L12 NbRu3, Pb dopant on a Ru site (Pb_Ru), 1/24 substitution
functional: r2SCAN+SOC
density of states within about 0.4 eV of the Fermi level: 0.980 states/eV per atom

FrAu3Se2 [P-3m1], Ag dopant on an Au site (Ag_Au), 1/18 substitution
functional: r2SCAN
substitution energy: -0.04 eV

CuIn5S4Se4 [P-42m], neutral In-site vacancy (V_In) (next to 2 S and 2 Se), 28-atom cell, μ_i = μ_i(pure element)
functional: r2SCAN
defect formation energy: 3.99 eV

Sc3PtGa2Al3 [P-62m], neutral antisite Sc on the Ga sublattice (Sc_Ga), 27-atom cell, μ_i = μ_i(pure element)
functional: r2SCAN+SOC
remark: doubtful: it includes the strain energy of another functional's geometry
defect formation energy: 3.96 eV

WSi2C3 [Imm2], (100) surface plane, 9.1 Å thick film
functional: PBEsol
density of states within about 0.2 eV of the Fermi level: 0.309 states/eV per atom

Pt4B [R-3m]
functional: r2SCAN
energy of formation: -0.17 eV per atom

Hf2ZrTaFe8 [P3m1], Y dopant on a Hf site (Y_Hf) (next to 12 Fe, 3 Hf and 1 Ta), Y doping level: 25%
functional: HSE06
density of states within about 0.4 eV of the Fermi level: 0.336 states/eV per atom
spin polarisation near the Fermi level: 30.36 %
net spin moment of the cell: 33.02 μB
largest spin moment on one atom: 3.014 μB

MgLaAgSi2 [I-4m2]
functional: r2SCAN
lattice constant a: 4.312 Å
lattice constant c: 10.98 Å

Rb2MgCrH6 [P-3m1]
functional: HSE06
computed band gap: 2.00 eV

RuIr8 [I4/mmm]
functional: HSE06
computed band gap: 0.00 eV

Cd3InGaO6 [R3m]
functional: TPSS
remark: doubtful: it includes the strain energy of another functional's geometry
energy of formation: -1.32 eV per atom

V2W3CN4 [P3m1]
functional: HSE06
density of states within about 0.4 eV of the Fermi level: 0.324 states/eV per atom

Heusler MnCo2Si [Fm-3m], Ti substituting for Co, 1 in 16
functional: HSE06
density of states within about 0.4 eV of the Fermi level: 0.216 states/eV per atom
spin polarisation near the Fermi level: 40.87 %
net spin moment of the cell: 41.06 μB
largest spin moment on one atom: 3.552 μB

TaRuP [Pnma], neutral Ta vacancy, 24-atom cell
functional: r2SCAN+SOC
density of states within about 0.4 eV of the Fermi level: 0.462 states/eV per atom

AgBiF4 [I4_1md], Sn dopant on a Bi site (Sn_Bi), 1/4 substitution
functional: r2SCAN
net spin moment of the cell: 1 μB
largest spin moment on one atom: 0.205 μB

CoNi2Cu2Al5 [P4mm], (110) surface plane, 6.1 Å thick film
functional: r2SCAN
surface energy: 1.57 J/m²